TaTiSi (P-62m); DFT-LDA (remark: doubtful: it includes the strain energy of another functional's geometry); formation energy from the elements -0.65 eV/atom
Pd5SnTe2 (I4/mmm); r2SCAN+D3(BJ); formation energy from the elements -0.45 eV/atom
C12H10AgN12 (P-1); r2SCAN meta-GGA (remark: doubtful: it includes the strain energy of another functional's geometry); formation energy from the elements 0.09 eV/atom
NaCaHfNbO6 (F-43m); SevenNet-l3i5+D3(BJ) (machine-learned potential); formation energy from the elements -2.89 eV/atom
OsS2I12 (C2/m); rMS-RPBEl (remark: doubtful: it includes the strain energy of another functional's geometry); formation energy from the elements 0.21 eV/atom
Sc3Ga (Pm-3m); vdW-DF-cx; formation energy from the elements -0.35 eV/atom
In7N2P5 (I-4m2); SG4; formation energy from the elements 0.01 eV/atom
InAl3P3As (P3m1); vdW-DF (remark: doubtful: it includes the strain energy of another functional's geometry); formation energy from the elements -0.57 eV/atom
SrNiSn2Ge (I4mm); RPA@r2SCAN; formation energy from the elements -0.44 eV/atom
PdAl2F8 (C2/m); rev-vdW-DF2; formation energy from the elements -2.62 eV/atom
ScRhIn5 (P4/mmm); DFT (PBEsol); formation energy from the elements -0.39 eV/atom
ZrWCrC (P-6m2); TPSS (remark: doubtful: it includes the strain energy of another functional's geometry); formation energy from the elements 0.04 eV/atom